At the r2SCAN level, an ordered alloy with Re on 1 of 16 Ru sites in Ru (P63/mmc) (neutral Ru15Re cell of symmetry P-6m2, in tension along [0001], other stresses relaxed) shows a strain energy (at 10.5% tensile strain) of 225.4 meV/atom, a strain energy (at 11.1% tensile strain) of 245.4 meV/atom, a strain energy (at 11.4% tensile strain) of 258.6 meV/atom, a strain energy (at 11.8% tensile strain) of 271.2 meV/atom, a strain energy (at 12.5% tensile strain) of 296.5 meV/atom and a strain energy (at 15% tensile strain) of 381.1 meV/atom.

At the r2SCAN level, an O atom (bonded to 3 Ga; 3.28 Å from the defect) at interstitial H (charge +1; as a hydroxyl; nearest metals Ga at 2.5 Å, Ga at 2.6 Å, In at 2.7 Å, Ga at 3.2 Å and Ga at 3.4 Å) in a-InGaO (In:Ga = 1:5) (remark: such values missed their lab check; a learned potential made the glass; includes a lasting rearrangement of the glass) shows a quadrupole coupling C_Q of ¹⁷O of 6.13 MHz and a field-gradient asymmetry η of 0.12.

At the transition-state theory on rev-vdW-DF2//r2SCAN+rVV10 level, the reaction O-H* + InMe2Cl → O-InMeCl* + CH4 (first ligand exchange) on bixbyite-structure In2O3(111) surface hydroxylated with 3.4 bridge-bonded OH per nm² (1.78 nm² cell) (remark: r2SCAN+rVV10 missed its lab check on barriers; a higher saddle may lie on the way) shows a log10 of the rate of crossing the barrier in s⁻¹ (from the gas at 1 Torr, per free site, 400 °C) of 4.5, a log10 of the rate constant of crossing the barrier in s⁻¹ (from the adsorbed state, 100 °C) of -0.4, a log10 of the rate constant of crossing the barrier in s⁻¹ (from the adsorbed state, 200 °C) of 2.7, a log10 of the rate constant of crossing the barrier in s⁻¹ (from the adsorbed state, 300 °C) of 4.8 and a log10 of the rate constant of crossing the barrier in s⁻¹ (from the adsorbed state, 400 °C) of 6.2.

At the r2SCAN+rVV10 level, polar orthorhombic (Pca21) HfO2 with Ti on 12.5% of the cation sites ((001) film at 0% biaxial strain, one quasi-random Hf28Ti4O64 cell, uniform polarization reversal with oxygen crossing the cation planes, through Pbcm) (remark: not checked against measurements) shows a switching barrier of 138.2 meV per formula unit, an energy of the reversed state relative to the start, with the dopants left in place of -0.1 meV per formula unit and a spontaneous polarization (half the charge switched along c) of 69.8 μC/cm².